Computed values

SrF2(111), reaction Sr* + F* + CH3OH(g) → Sr(OCH3)* + HF(g) at a top Sr atom (originally bonded to 7 F), 1.29 nm² cell; rev-vdW-DF2//r2SCAN+rVV10 (remark: not checked against measurements); ΔE_uptake of the ligand: 0.84 eV
Cl2 adsorbed on Ge(100)-(2×1), with one H on each dimer atom, coverage 0.78 per nm², intact; r2SCAN+rVV10 (remark: not checked against measurements; at best metastable, as a reacted form is lower in r2SCAN+rVV10); E_ad (negative values indicate attraction to the surface): -0.31 eV
MgAl2O4 spinel in Fd-3m, Mg-site As; HSE; shortest As–O separation, defect charge +3: 1.70 angstrom; off-centre displacement of the As atom at charge +3: 0.00 angstrom; shortest As–O separation, defect charge +1: 1.97 angstrom; off-centre displacement of the As atom at charge +1: 0.00 angstrom; shortest As–O separation, defect charge 0: 1.97 angstrom; off-centre displacement of the As atom at charge 0: 0.49 angstrom
heavily Ge-doped ZnO (P6₃mc) at a doping level of 5.9×10²⁰ cm⁻³ (1.39% of Zn replaced), periodically repeated neutral impurity with 3m point symmetry, at the pure host's r2SCAN lattice constants; r²SCAN (remark: not checked against measurements); average Ge nearest-neighbor distance: 1.801 angstrom; distance from Ge to its closest neighboring atom: 1.800 angstrom; largest first-shell Ge–neighbor separation: 1.803 angstrom; distance of Ge from the ideal lattice position: 0.00 angstrom; average nearest-neighbor distance of the replaced atom in the undoped crystal: 1.973 angstrom
gas-phase conversion of Ga(CH3)3 to Ga(SiCl3)(CH3)2 via silylation by SiHCl3 with release of CH4; ωB97M-V//ωB97X-D3(BJ) (remark: not checked against measurements); ΔH_rxn at 298 K: -35.3 kJ mol⁻¹; reaction free energy ΔG at 100 °C and 1 bar: -30.7 kJ mol⁻¹; reaction free energy ΔG at 200 °C and 1 bar: -28.6 kJ mol⁻¹; reaction free energy ΔG at 300 °C and 1 bar: -26.3 kJ mol⁻¹; reaction free energy ΔG at 400 °C and 1 bar: -23.8 kJ mol⁻¹
amorphous 4:2:3 indium-gallium-zinc oxide, O atom (bonded to 1 In and 3 Zn; 2.89 Å from the defect) at an O vacancy holding two H (charge +2; as one H on metal and a hydroxyl; the missing O was bonded to 3 In and 1 Zn; nearest metals In at 2.0 Å, Zn at 2.1 Å, In at 2.3 Å, In at 2.7 Å and Ga at 3.1 Å); r²SCAN (remark: not checked against measurements; a learned potential made the glass; without the cell's charged background, about 0.2 eV higher per unit of positive charge; with the core hole its sign may differ); O 1s BE shift (initial state only) vs. mean O BE of the defect-free film: 0.29 eV; O 1s BE shift (initial state only, same atom, defective minus pristine): 0.58 eV
Co in Fm-3m, suspended (111)-oriented film, 2.2 nm in thickness,, 11-layer slab; r2SCAN on rescaled PBEsol geometries; electronic density of states at the Fermi energy, N(E_F): 0.665 states/(eV atom)
bare RuAl(110), O atom (in C10H9Co2O4; bonded to C, and to Ru of the surface) of reacted dicobalt hexacarbonyl tert-butylacetylene (split into C10H9Co2O4 (on Al and Ru), 2 × CO (on Ru) and H (on Ru)), coverage 1.00 per nm²; r2SCAN+rVV10 (remark: other products may be lower); O-C bond distance: 1.23 angstrom; d(O–Ru_surf): 2.21 angstrom; height z (z = 0 at the top heavy atom of the adsorbate-free surface): 2.2 angstrom
bare Cu(111) surface, bis(ethylcyclopentadienyl)ruthenium adsorbed on a full inhibitor layer of ethanethiol (bound by EtSH → C2H5S* + ½ H2; 6.1 per nm²), less one molecule per cell,, 1.48 nm² supercell, gas pressure 10 Pa; transition-state theory on optB88-vdW//r2SCAN+rVV10 (remark: not checked against measurements; with estimated vibrations); base-10 logarithm of the equilibrium fractional coverage of the intact adsorbate at 250 °C, without reactions: -5.5
WC-type MoP, monocrystalline, zero surface specularity, mean over crystallographic orientations; r2SCAN + spin-orbit coupling + a Boltzmann size-effect model (remark: not checked against measurements; its bulk resistivity comes from a calculation that missed its lab check); thin-film resistivity at 295 K and 5 nm thickness: 22.3 micro-ohm cm; thin-film resistivity at 295 K and 10 nm thickness: 16.9 micro-ohm cm; thin-film resistivity at 295 K and 20 nm thickness: 14.0 micro-ohm cm; thin-film resistivity at 295 K and 50 nm thickness: 12.3 micro-ohm cm
the reaction CH3CH* → CH3C* + H* on Ir(111); rev-vdW-DF2 (remark: the saddle is mainly another motion than the bond's breaking); C–H distance in the transition state, breaking bond: 1.12 angstrom; magnitude of the TS imaginary frequency with the slab atoms held fixed: 53 cm-1; transition-state net Bader charge of the adsorbate: -0.15 e; ZPE correction to the forward barrier: -0.01 eV
reaction Ti(N(CH3)2)2(NH3)(Cp)* → Ti(N(CH3)2)2(Cp)* + NH3* on N/Ti-terminated TiN(100); harmonic transition-state theory on r2SCAN+rVV10//rev-vdW-DF2 (remark: the same calculation in rev-vdW-DF2 missed its lab check on barriers); log10 of the rate constant of the forward reaction in s⁻¹ at 200 °C: 10.3; log10 of the rate constant of the forward reaction in s⁻¹ at 300 °C: 10.5; log10 of the rate constant of the forward reaction in s⁻¹ at 400 °C: 10.6; log10 k_b (s⁻¹ per site, unit coverages) at 300 °C: 0.7
gaseous IrI⁻, quartet, anion of: iridium monoiodide; ωB97X-D3(BJ) (remark: a ground state's spin is unsure); R_Ir–I: 2.640 angstrom
protonolysis reaction Zn(C2H5)2(g) + CH3OH(g) → Zn(C2H5)(CH3O)(g) + C2H6(g); ωB97X-D3(BJ); Δ_rS(298 K, 1 bar): -3.3 J/(mol K); ΔZPE of reaction: 1.3 kJ mol⁻¹
Mg at the coincidence interface of Cu(111) with Ti-terminated TiN(111), one solute atom per 0.66 nm², matched at 4:3 surface cells, rotated by 30°, TiN strained by -2.4% and -2.4%; r²SCAN (remark: this method missed its lab check; an idealized interface, with no sites tried inside the TiN; the conductor would break within itself first); Rice-Wang embrittlement energy per solute atom, signed negative for embrittlers and positive for cohesion enhancers, solute ending up on the TiN fracture surface: -0.25 eV; segregation-induced change in W_sep per unit area (solute staying on the TiN fracture surface): -0.06 J m⁻²
aqueous cleavage of the Ge-S bond of Ge(OH)3-SGeH3 (a cluster model of sulfur-passivated germanium) by H2O2 (keeping its O-O bond), 3 added explicit waters, c(etchant) = 1 mol/L, along the associative path; B3LYP-D4/C-PCM (remark: this method missed its lab check); free energy rise between the two structures that determine the ωB97M-V barrier (25 °C): 101.2 kJ mol⁻¹
amorphous HfO2 sandwiched between TiN(001) electrodes, O atom (bonded to 2 Hf at 1.91 to 2.03 Å with an angle of 126°; 4.3 Å into the amorphous HfO2 from the electrode's outer plane) in a stack; PBEsol ΔSCF on r2SCAN geometries (remark: atoms' shifts narrowly missed their lab check; one small model of the interface; the stack has a lower, rebuilt form; the oxide's binding energies are probably too high); Fermi-level-referenced O 1s binding energy (calibrated with one measured line): 530.70 eV
TiSi in Pnma, freestanding 0.45-nm-diameter nanowire oriented along the [010] direction, wire stoichiometry Ti2Si2, 4 atoms in the 1D unit cell; RPBE on rescaled r2SCAN geometries (remark: a lower magnetic state may have been missed); electronic density of states at the Fermi energy, N(E_F): 0.423 states/(eV atom)
pristine Ru(0001), ordered monolayer of the carboxylic acid C5H10O2 (R-COOH → RCOO* + ½ H2, R = butyl), 3.97 × 10¹⁴ molecules/cm², 1 per cell; rev-vdW-DF2; gauche defect count of the molecular tails: 0 per cell; ⟨N_bonds⟩ (molecule–surface): 2 per molecule; mean d(O_mol–Ru_surf): 2.10 angstrom
monoclinic HfO2 in P21/c, O-site N, C1-symmetric defect at the 3-fold O site, q = +4; PBEsol at r2SCAN's lattice; mean N–O distance (defect N to 2 O neighbours): 1.362 angstrom
elementary step BH3* + I* → BH2* + HI* on Mo(321); rev-vdW-DF2 (remark: not checked against measurements); reaction energy E_rxn, non-interacting separate adsorbates: 1.83 eV
alpha-As2Te3 in C2/m, C interstitial defect; r2SCAN+rVV10; shortest C–As separation, defect charge +4: 1.96 angstrom; shortest C–As separation, defect charge +2: 1.93 angstrom; shortest C–As separation, defect charge +1: 1.89 angstrom; shortest C–As separation, defect charge 0: 2.06 angstrom
the reaction Si3H8* → SiH3SiH2SiH2* + H* on Si-terminated tetragonal MoSi2(112); RPBE//rev-vdW-DF2 (remark: the reactant is unbound in this method, so this means little); activation barrier relative to the adsorbed reactant: 0.46 eV
monoclinic (P21/c) HfO2 with Nd on 6.25% of the cation sites and compensating vacancies on 1.56% of the O sites, clamped to the polar phase's (001) plane at -2% biaxial strain, in its own lowest orientation, one quasi-random Hf30Nd2O63 cell; GGA-PBEsol (remark: not checked against measurements); shortest axis of the pseudocubic unit cell: 4.940 angstrom; intermediate-length cell edge in the pseudocubic setting: 5.149 angstrom; max(a_pc, b_pc, c_pc): 5.359 angstrom